bare Cu(111), surface Cu atom (bonded to 9 Cu, and to B of the adsorbate; level with the adsorbate-free surface's top heavy atom; one of 2 alike) beside the adsorbed product of the step BH3 → BH2* + H*, coverage 1.14 per nm² by r²SCAN ΔSCF on r²SCAN+rVV10 geometries (remark: its lab check passed, but had no case like this; the product may have lower forms) -> Cu 2p3/2 core-level binding energy relative to EF (calibrated against one experimental peak) 932.83 eV, ΔBE(Cu 2p3/2) vs. the substrate peak 0.02 eV, initial-state contribution to the Cu 2p3/2 core-level shift relative to the substrate peak 0.10 eV, relaxation contribution to the Cu 2p3/2 chemical shift with respect to the substrate peak -0.08 eV